First-principles data

Q: What does scalar-relativistic r2SCAN give for an isolated neutral Au–Hg atom pair (lowest state found, referenced to the free atoms) (remark: not checked against measurements)?
A: The interaction energy (1 Å apart) is 379.5 eV, the interaction energy (1.1 Å apart) is 244.9 eV, the interaction energy (1.2 Å apart) is 159.7 eV, the interaction energy (1.3 Å apart) is 104.4 eV, the interaction energy (1.4 Å apart) is 68.68 eV and the interaction energy (1.5 Å apart) is 44.81 eV.

Task: estimate the RPBE//rev-vdW-DF2 result for the surface reaction Ni(CH<sub>3</sub>C(O)CHC(CH<sub>2</sub>)O)_ads → Ni_ads + CH<sub>3</sub>C(O)CHC(CH<sub>2</sub>)O_ads on Ni(111) (remark: this method puts whole depositions too far uphill).
Answer: reaction energy (each species adsorbed separately) 0.79 eV

Task: estimate the scalar-relativistic Hartree-Fock result for an isolated neutral In–Pt atom pair (different orbitals for different spins, lowest state found) (remark: unlike r2SCAN's).
Answer: net number of unpaired spins (0.5 Å apart) 3, net number of unpaired spins (1 Å apart) 3, net number of unpaired spins (1.1 Å apart) 3 and net number of unpaired spins (1.2 Å apart) 3

Q: What does scalar-relativistic ωB97M-V give for an isolated neutral In–Au atom pair (lowest state found, referenced to the free atoms) (remark: not checked against measurements)?
A: The interaction energy (0.4 Å apart) is 8466.1 eV, the interaction energy (0.45 Å apart) is 5899.8 eV, the interaction energy (0.5 Å apart) is 4250.0 eV, the interaction energy (0.6 Å apart) is 2365.4 eV, the interaction energy (0.7 Å apart) is 1364.6 eV and the interaction energy (0.8 Å apart) is 808.4 eV.

Q: What does transition-state theory on r2SCAN+rVV10 give for the reaction [C6H6N]* + HfCl4 → Cl* + [C6H6N]HfCl3 at a full inhibitor layer of aniline (bound by aniline + OH* → C6H6N* + H2O; 3.8 per nm²) on model ruthenium native oxide, disordered RuO<sub>2</sub> on Ru(0001), OH density 3.8 per nm² (in-plane cell area 1.57 nm², pressure of the gas 10 Pa) (remark: not checked against measurements; from a constrained structure, not a true saddle; one patch of a glass that a learned potential made; the products lie above the transition state; with estimated vibrations)?
A: The Arrhenius activation energy of the reaction from the adsorbed state (250 °C) is 0.87 eV, the log10 of the prefactor of the reaction from the adsorbed state in s⁻¹ (250 °C) is 13.1, the log10 of the rate constant of the reaction from the adsorbed state in s⁻¹ (250 °C) is 4.8 and the log10 of the reaction probability per collision (250 °C) is -9.7.

Q: What does ωB97X-D3(BJ) give for gaseous Si(NMe2)(OMe)2 (name: (dimethylamido)dimethoxosilicon)?
A: The Hirshfeld charge on the Si atom is 0.37 e, the Hirshfeld charge on the dimethylamido ligand is -0.06 e, the Hirshfeld charge on each methoxo ligand is -0.16 e, the Hirshfeld spin population on the Si atom is 0.69, the Hirshfeld spin population on the dimethylamido ligand is 0.14 and the Hirshfeld spin population on each methoxo ligand is 0.07.

Q: What does r2SCAN-D4//ωB97X-D3(BJ) give for the gas-phase dissociative ionization e⁻ + SiCl3(OMe) → SiCl2(OMe) + Cl⁺ + 2 e⁻ (remark: not checked against measurements)?
A: The thermochemical threshold energy at 0 K is 17.71 eV.

Q: What does LAK on r2SCAN geometries give for an In atom (neighbours O at 2.02, 2.07, 2.08 and 2.10 Å; nearest metal Zn at 3.20 Å; 4.49 Å from the defect) at an O vacancy holding one H (charge 0; as H on metal; the missing O was bonded to 1 In and 2 Zn; nearest metals Zn at 1.3 Å, Zn at 2.1 Å, In at 2.1 Å, Ga at 3.1 Å and Zn at 3.7 Å) in low-density non-crystalline InGaZnO<sub>4</sub> (mass density 5.53 g/cm³) (remark: not checked against measurements; a learned potential made the glass; it may ionize in a larger cell; the isotropic part lacks core polarization; this form is never the stable one in HSE06)?
A: The isotropic ¹¹⁵In hyperfine coupling is 116 MHz, the principal ¹¹⁵In hyperfine value (smallest in size) is 114 MHz, the principal ¹¹⁵In hyperfine value (middle in size) is 115 MHz and the principal ¹¹⁵In hyperfine value (largest in size) is 119 MHz.